Sb incorporated on the Te sublattice (site 1 of 2) in Cd₄HgS₃Te₂ (#8) (1-in-6 replacement) was studied in DFT (PBEsol), where its calculated E_gap (HOMO-LUMO) equals 0.000 eV.

Within r2SCAN meta-GGA, a neutral Sb vacancy (site 2 of 3) in La2Pd3AuSb4 (P-4m2) (30-atom cell) is found to have an average nearest-neighbor outward relaxation at the defect site of -0.028 angstrom and a max. displacement of host atoms of 0.144 angstrom.

FeTi₂Si₂ (#127) was studied in r2SCAN meta-GGA, where its a-axis lattice constant equals 6.175 angstrom, its lattice parameter c equals 3.674 angstrom, its ρ equals 4.926 g/cc, its avg. NN distance r_NN equals 2.419 angstrom and its minimum atomic pair distance r_min equals 2.339 angstrom.

Ga substituting for In in Ti2InN (P63/mmc) (1 in 8) was studied in r²SCAN+SOC, where its energy of substitution equals -0.31 eV.

Within HSE06 hybrid DFT, beta-magnesium silicide is found to have a calculated maximum bandgap in the neighbourhood of the Fermi energy of 0.586 eV and a calculated E_gap (HOMO-LUMO) of 0.586 eV. In experiments on it, the band gap is 0.78 eV (anti-fluorite).

Within BEEF-vdW, NiFe (110) (#141) (thickness t = 9.9 Å) (remark: doubtful: it includes the strain energy of another functional's geometry) is found to have an E_surf of 2.27 J m⁻².

Be incorporated on the Ge sublattice in Zr₃GeO₈ (#121) (1-in-4 replacement) was studied in r²SCAN+D3(BJ), where its total spin magnetic moment of the cell equals 2 μB and its largest on-site spin moment equals 0.429 μB.

CaYSeS (112̄0) (#160) (thickness t = 4.0 Å) was studied in TM (remark: doubtful: it includes the strain energy of another functional's geometry), where its E_surf equals 1.04 J m⁻².